Q: What does PBEsol give for Au3Cu6Pd2Pt in I4mm?
A: The density of states within about 0.4 eV of the Fermi energy is 0.397 states/eV per atom and the mixing enthalpy with respect to P4/mmm Pt2PdCu3 and P4/mmm Au2PdCu3 is -8.225 meV atom⁻¹.